Simulation summary

When monoclinic NiMn₂Te₄ in #12 is calculated with DFT-r2SCAN, the atomic volume is 23.7 Å³ per atom. We ran r2SCAN+U on orthorhombic CaLaFeO₄ in #20 and found that its energy above the convex hull is 66 meV/atom and its ρ_calc is 5.42 g cm⁻³. We ran DFT-r2SCAN on Ni2Rh2IrPt2 in C2/m and found that its formation energy per atom is -0.01 eV atom⁻¹. We ran DFT-r2SCAN on tetragonal SrRh₂Ga₂ in #129 and found that its energy width ΔE of the hyperbolic window is 0.00 eV and its average imaginary part of the interband relative permittivity (800–2500 nm) is 41. We ran DFT-r2SCAN on ZrNi4Au in F-43m and found that its formation energy per atom is -0.43 eV atom⁻¹. When Sr4Zn3Sb8 in I-42m is calculated with r2SCAN+rVV10, the ρλ along the worst axis is 170 ×10⁻¹⁶ Ω m². We ran DFT-r2SCAN on Sr3Gd4O9 in R3 and found that its hydrostatic pressure coefficient of the energy gap is 13.6 meV/GPa, its calculated derivative of the band gap with respect to ln V is -1.54 eV, its calculated dE_g^dir/d ln V is -1.85 eV, its normalized volume derivative of the magnetic moment, (V/M)(dM/dV) is 0.02 and its hydrostatic bulk modulus is 113 GPa. We ran r2SCAN+rVV10 shifted to the HSE06 gap on monoclinic RaFe₂Se₃ in #6 and found that its calculated onset energy in excess of the band gap E_g is 0.08 eV, its direct-transition absorption onset at α = 10 × 10⁴ cm⁻¹ is 2.15 eV, its linear absorption coefficient (direct transitions, 589 nm) is 2.0 per μm and its limiting efficiency of a 0.5-micrometre-thick solar cell based on the direct absorption spectrum is 20.0 %. We ran DFT-r2SCAN on orthorhombic LaMg₅Zn₂ in #71 and found that its absolute value of the nuclear quadrupole coupling constant of zinc is 5.51 MHz and its frequency of the uppermost Zn NQR line is 1.61 MHz. When trigonal Mg₃RhAg₂ in #164 is calculated with DFT-r2SCAN, the rhodium electric field gradient (V_zz) is -0.72 ×10²¹ V/m² and the quadrupole asymmetry parameter for rhodium is 0.00. When monoclinic Y₂FeGe₂ in #12 is calculated with DFT-r2SCAN, the largest sphere-integrated spin magnetisation is 2.61 μ_B. We ran DFT-r2SCAN on cubic HgTl in #221 and found that its occupation n_5d per Hg atom is 9.9, its centroid of the occupied Hg 5d PDOS (E_F = 0) is -7.35 eV, its occupation n_6s per Tl atom is 1.8, its centroid of the occupied Tl 6s PDOS (E_F = 0) is -5.92 eV, its occupation n_6p per Tl atom is 1.8 and its centroid of the occupied Tl 6p PDOS (E_F = 0) is -3.28 eV.